Computed values

(010)-oriented orthorhombic K₂NaAlAs₂ surface (Ibam), 22.7 Å thick by HSE06@PBE -> ionization energy 2.40 eV